DFT results

Compound & Space group & Theory & Calculated energy gap including spin-orbit interaction [eV] \\
\hline
manganese cobalt nickel antimonide MnCoNiSb & F-43m & DFT-r2SCAN & 0.00 \\
Hf2CoNi intermetallic & Fm-3m & DFT-r2SCAN & 0.00 \\
strontium copper gold arsenide Sr2CuAu3As4 & P-4m2 & DFT-HSE06 & 0.00 \\
lanthanum magnesium platinum silicide La2MgPt3Si4 & P-4m2 & DFT-r2SCAN & 0.00 \\